| Compound | System | Theory | Remark | Result |
|---|---|---|---|---|
| zinc- and titanium-codoped wurtzite GaN, with 8.33% and 8.33% of cation sites occupied, respectively | (0001) film biaxially strained by 0%, one Ga$_{40}$Zn$_4$Ti$_4$N$_{48}$ SQS, P reversal in 48 f.u., lowest path found, path unconstrained | DFT-LDA | not checked against measurements | energy barrier for polarization reversal 105.6 meV per formula unit |
| polar orthorhombic (Pca21) ZrO2 with Ca on 6.25% of the cation sites and compensating vacancies on 3.12% of the O sites | clamped to the polar phase's (001) plane at +2% biaxial strain, in its own lowest orientation, one quasi-random Zr30Ca2O62 cell | HSE06 on r²SCAN+rVV10 geometries | not checked against measurements; the polar phase is strongly distorted | film energy relative to the polar orthorhombic phase (Pca2_1) film -19.7 meV per formula unit |